DFT results

Calculations on a Ga atom (bonded to 4 O; to 5 O without the defect; 2.27 Å from the defect) at an O vacancy (charge +2; the missing O was bonded to 4 Ga; nearest metals Ga at 2.1 Å, Ga at 2.3 Å, Ga at 2.4 Å, Ga at 2.7 Å and Ga at 3.1 Å) in amorphous oxide of In and Ga in the atomic ratio 1:5 with LAK on r2SCAN geometries (remark: such values missed their lab check; a learned potential made the glass; includes a lasting rearrangement of the glass) yield a gallium-71 quadrupolar coupling C_Q of -16.7 MHz. With r²SCAN, we obtain for the magnesium–hydrogen complex (Mg_Ti–H_i) in anatase (TiO2) (charge -1, C1 but nearly Cs symmetry, local vibrational mode: the 2nd highest of 2, a bend or wag of H across its bond to O) a proportion of the vibrational mode's kinetic energy localised on the hydrogen of the defect of 0.85, a normalized kinetic energy distribution (KED) weight in the mode for a neighboring O atom 0.97 Å away from the defect's H of 0.05 and a polar angle θ of the displacement relative to c (defect H) of 89 deg. With r²SCAN, we obtain for a Ga atom (neighbours O at 1.86, 1.88 and 1.92 Å; H at 1.57 Å; nearest metal Zn at 2.85 Å; 1.57 Å from the defect) at an O vacancy holding two H (charge 0; as two H on metals; the missing O was bonded to 2 Ga and 2 Zn; nearest metals Zn at 1.9 Å, Ga at 2.0 Å, Ga at 2.1 Å, Zn at 2.4 Å and Zn at 3.4 Å) in amorphous In-Ga-Zn oxide (In:Ga:Zn = 1:3:2) (remark: not checked against measurements; a learned potential made the glass; with the core hole its sign may differ) an initial-state ΔBE(Ga 1s) vs. the Ga mean in the defect-free film of 0.39 eV and a ΔE_B(Ga 1s, initial state) with respect to the same site in the defect-free cell of 0.16 eV. Calculations on an O atom (bonded to H and C, and to Ga of the surface; donating an H bond to O) of intact adsorbed hexafluoroacetylacetone (enol) on bare (010) β-Ga2O3 (adsorbate coverage of 0.73 per nm²) with r2SCAN+rVV10 (remark: the surface is metastable, as it has a lower form; at best metastable, as a reacted form is lower; a bond of the surface opens) yield an O–H bond length of 1.07 Å, an O–C bond length of 1.37 Å, a length of the O-Ga bond to the substrate of 2.02 Å, a hydrogen-bond distance from the donated H to the O acceptor of 1.37 Å and a vertical offset Δz from the highest non-H atom of the pre-adsorption surface of 1.6 Å.